{"formula": "N at the fcc Ir Σ7 (321)[-111] symmetric tilt GB", "case": "A = 0.83 nm² per solute", "xc": "RPBE", "remark": "the same calculation in r2SCAN missed its lab check", "segregation energy from an interstitial site in bulk Ir (negative if bound) (most stable site) [eV]": -1.00}